Computed values

According to harmonic transition-state theory on r2SCAN+rVV10//rev-vdW-DF2, SiH<sub>4</sub>* + I* → SiH<sub>3</sub>* + HI* at the Si-terminated (10-12) facet of NbSi<sub>2</sub> with 5.2 I per nm² already preadsorbed (1.53 nm² cell) (remark: the same calculation in rev-vdW-DF2 missed its lab check on clean surfaces' barriers; the layer rearranges into a higher form than its reference, and a lower one may exist; an adsorbed state may be short-lived; the barrier may be too high, as the path starts above the reactants' lowest state) has a log₁₀(k_−1/s⁻¹), reverse step, per site with θ = 1 for each reacting adsorbate, T = 300 °C of -3.7.
At the harmonic transition-state theory on optB88-vdW//rev-vdW-DF2 level, the reaction Rh(C2H4)2(acac)* → Rh(C2H4)(acac)* + C2H4* on Rh(111) precovered with 10.2 O per nm² (1.57 nm² cell, acac: acetylacetonate) (remark: the same calculation in rev-vdW-DF2 missed its lab check on clean surfaces' barriers; includes a transfer of charge that depends on the cell, and is probably overstated; may be too fast, as any rise to the separated fragments isn't counted) shows a base-10 logarithm of the forward reaction rate constant in s⁻¹ at 200 °C of 5.6, a base-10 logarithm of the forward reaction rate constant in s⁻¹ at 300 °C of 7.4 and a base-10 logarithm of the forward reaction rate constant in s⁻¹ at 400 °C of 8.8.